{"compound": "aqueous oxidation of the Si-C bond of Si(OH)3-CH2SiH3 (a cluster model of SiC or SiCO) by H2O2", "system": "3 extra explicit H2O, [etchant] = 1 M, multistep oxidation pathway", "method": "B3LYP-D4/C-PCM", "remark": "this method missed its lab check", "Gibbs energy rise at 25 °C (between the two points that set ωB97M-V's barrier) [kJ/mol]": 154.7}
{"compound": "an isolated pair of neutral Zn and W atoms", "system": "lowest electronic state found, head-on collision, by centre-of-mass energy", "method": "scalar-relativistic Hartree-Fock", "remark": "not checked against measurements; lacks spin-orbit coupling, which matters here", "distance of closest approach (at 1 eV) [Å]": 2.293, "distance of closest approach (at 3 eV) [Å]": 2.030, "distance of closest approach (at 10 eV) [Å]": 1.709, "distance of closest approach (at 30 eV) [Å]": 1.413, "distance of closest approach (at 100 eV) [Å]": 1.112}
{"compound": "isolated neutral Zr–Au atom pair", "system": "head-on approach along the lowest potential curve found, at the stated c.m. energy", "method": "scalar-relativistic PBE0", "remark": "not checked against measurements", "distance of closest approach (at 1000 eV) [Å]": 0.726, "distance of closest approach (at 3000 eV) [Å]": 0.530}
{"compound": "gas-phase dissociative electron attachment e⁻ + YH(vinyl)2 → Y(vinyl)2 + H⁻", "method": "B2GP-PLYP-D3(BJ)//ωB97X-D3(BJ)", "remark": "not checked against measurements", "thermochemical threshold energy at 0 K [eV]": 2.51}